Tl2InPu3O12 (C2) by DFT (r2SCAN) -> mean atomic volume 18.4 Å3/atom
Y₂Ni₂SiC (Immm) by DFT (r2SCAN) -> mean atomic volume 16.6 Å3/atom
Mg₂Ag₃Ga₈ (C2/m) by DFT (r2SCAN) -> mean atomic volume 19.0 Å3/atom
AcZrSbO₆ (P3̄1c) by DFT (r2SCAN) -> mean atomic volume 15.2 Å3/atom
CdAl₂SiO₆ (C2/c) by DFT (r2SCAN) -> mean atomic volume 11.6 Å3/atom
RbLa₂AgTe₄ (Cmcm) by r2SCAN+rVV10 -> mean atomic volume 36.1 Å3/atom
Sr4Ca4Mg (I4/mmm) by DFT (r2SCAN) -> mean atomic volume 45.8 Å3/atom
SrCe₂Se₄ (I4̄2d) by r2SCAN+rVV10 -> mean atomic volume 26.5 Å3/atom